First-principles data

r2SCAN run on Ag2SiS3 [P2_1/c, #14], +3% biaxial strain in the (001) plane finished: calculated smallest direct gap = 1.988 eV